Computed values

Calculations on the gas-phase reaction MoO2Br2 + Si(OH)(OSiH3)3 → MoO2(OH)Br + SiBr(OSiH3)3 (second reactant: a molecular model of a lone silanol; surface modeled: silica) with ωB97X-D3(BJ) yield a Mo-O distance (new bond in the first product) of 1.86 Å, a Mo-O Mayer bond order (new bond in the first product) of 0.97, a Hirshfeld charge on the Mo in the first product of 0.93 e, a Si-Br distance (new bond in the second product) of 2.22 Å, a Si-Br Mayer bond order (new bond in the second product) of 1.08 and a Hirshfeld charge on the Si at the reaction site in the second product of 0.55 e. With r2SCAN+rVV10, we obtain for a surface Si atom (bonded to H and 2 Si, and to Sn of the adsorbate; 1.5 Å below the adsorbate-free surface's top heavy atom) beside reacted Sn(NMe2)4 (split into C6H19N3Sn (with H from the slab, on Si) and C2H6N (on Si)) on OH/H-terminated Si(100)-(2×1) (one of each per dimer, all OH on the same side of the dimer row) (coverage 0.85 × 10¹⁴ cm⁻²) (remark: other products may be lower) a bond length Si-H of 1.50 Å, a shortest bond length Si-Si of 2.36 Å, a longest bond length Si-Si of 2.37 Å and a bond length Si-Sn (to the adsorbate) of 2.63 Å. Calculations on wurtzite Al0.75Sc0.25N with Ga on 8.33% of the cation sites ((0001) film at -2% biaxial strain, one quasi-random Al32Sc12Ga4N48 cell, uniform polarization reversal through the layered hexagonal structure) with r²SCAN yield a spontaneous polarization (half the charge switched along c) of 129.4 μC/cm². Calculations on B3-type ZnO with Be at 33.3% cation-site occupancy (σ = 0, single SQS configuration, Zn₃₂Be₁₆O₄₈) with r2SCAN+rVV10 (remark: not checked against measurements) yield a lattice constant a of 4.282 Å. Calculations on pyridine adsorbed on α-cristobalite SiO2(101) with 4.9 Si-CH3 per nm² (molecular adsorbate, areal density 0.61 nm⁻²) with CCSD(T)-corrected RPA+rSE//r2SCAN+rVV10 (remark: not checked against measurements) yield an adsorption energy (negative if bound) of -0.34 eV. With detailed balance with unit sticking on optB88-vdW//rev-vdW-DF2, we obtain for TiCl₄ on the Si-terminated C49-TiSi₂(021) surface (a < c < b) (remark: the same calculation in rev-vdW-DF2 missed its lab check on binding energies) a log10 of the desorption rate constant in s⁻¹ (200 °C) of 10.3, a log10 of the desorption rate constant in s⁻¹ (300 °C) of 11.2 and a log10 of the desorption rate constant in s⁻¹ (400 °C) of 11.7. Calculations on interstitial H in Al (space group Fm-3m) (most stable site, H next to 4 Al) with r²SCAN yield a shortest H-Al distance of 1.85 Å and a distance of H from the nearest ideal Al site of 1.73 Å. With harmonic transition-state theory on r2SCAN+rVV10//rev-vdW-DF2, we obtain for the reaction NiCl2* + Si* → NiCl* + SiCl* on Ni-terminated δ-Ni2Si(100) (axes b < a < c) (remark: the same calculation in rev-vdW-DF2 missed its lab check on barriers; the saddle is only one stage's, and another may be higher; DFT didn't follow the whole path) a log10 of the backward rate constant in s⁻¹ (300 °C, per site at unit coverages) of 10.4. With r²SCAN, we obtain for Co substituting for Ru at the Σ3 (112)[1-10] symmetric tilt grain boundary in CsCl-type RuAl (most stable site, one solute atom per 0.87 nm²) (remark: the host has moments that may be an artifact) a shortest Co-Ru distance from the solute of 2.49 Å, a shortest Co-Al distance from the solute of 2.53 Å, a Bader charge of the Co solute of -0.68 e, a Hirshfeld magnetic moment of the Co solute of 1.36 μB and a Voronoi volume of the Co solute of 13.5 Å³. With r²SCAN, we obtain for the O-site N dopant in low-density a-InGaZnO₄ (5.24 g/cc) (O site originally coordinated by Ga (1.83 Å), Zn (1.98 Å) and In (2.05 Å)) (remark: a learned potential made the glass; not checked against measurements, and a related check on crystals missed; a single hole may be bound too weakly; one site in one model) a transition level below conduction band (0/-1) of 0.59 eV and a transition level above valence band (0/-1) of 0.75 eV. With transition-state theory on PBE0-D3(BJ), we obtain for the gas-phase reaction MgMe2 + H2O → MgMe(OH) + CH4 (remark: not checked against measurements; the reactants first form a complex; the barrier from the reactants' complex may be much higher; at the collision or kT/h limit) a log10 of the rate per molecule in s⁻¹ under 100 Pa of the co-reactant (200 °C) of 7.0 and a log10 of the rate per molecule in s⁻¹ under 100 Pa of the co-reactant (300 °C) of 7.0. Calculations on Hf_C in cubic diamond (C) (uncharged) with HSE06 (partly with r2SCAN force constants) + T-matrix and Boltzmann transport (remark: the same calculation in r2SCAN missed its lab check; from a small supercell, whose images affect the defect strongly) yield a lattice thermal conductivity at 300 K (1e17 defects/cm³) of 2560 W/(m K), a lattice thermal conductivity at 300 K (1e18 defects/cm³) of 2270 W/(m K), a lattice thermal conductivity at 300 K (1e19 defects/cm³) of 1360 W/(m K) and a lattice thermal conductivity at 300 K (1e20 defects/cm³) of 376 W/(m K).